Simulation summary

With SevenNet-0 (machine-learned potential), we obtain for the neutral V_Ga defect (site 3 of 3) in AlGa5Sb6 [P2] (24-atom host supercell, chemical potentials taken from the elemental phases) a defect formation energy of 1.19 eV.
Calculations on MoSeTe3Ti [P3m1] with rev-vdW-DF2 yield a density of states within about 0.4 eV of the Fermi level of 0.465 states/eV per atom.
With PET-OMat-S (machine-learned potential), we obtain for the (10-11) surface of Au4Ag [R-3m] (10.1 Å film) a surface energy of 0.80 J/m².
With DFT-PBEsol, we obtain for the (010) surface of VW3 [Cmmm] (4.4 Å film) a surface energy of 3.42 J/m².
With DFT-PBEsol, we obtain for W3GeSi5 [C2] a volume of 13.6 Å³ per atom.
With DFT-r2SCAN, we obtain for GeNiPdSi [Pmn21] (remark: doubtful) a density of states within about 0.2 eV of the Fermi level of 0.263 states/eV per atom.
Calculations on the neutral V_Sr defect in scheelite-type MoO4Sr (24-site supercell) with DFT-r2SCAN yield a mean outward shift of the defect site's first shell of neighbours of 0.112 Å and a largest shift of a host atom of 0.403 Å.
Calculations on the neutral V_Cl defect (site 2 of 4) in Cl4FeK [P21/c] (24-site supercell) with DFT (LDA) yield a net spin moment of the cell of 19 μB and a largest spin moment on one atom of 3.754 μB.